According to r²SCAN+rVV10, the KTaSe3(11-21) surface in P6_3/mmc has a surface energy per unit area of 0.50 J m⁻².
According to r2SCAN, the ThIr3B(221) surface in Pm-3m (remark: perhaps lowered by a distortion) has a surface energy per unit area of 1.76 J m⁻².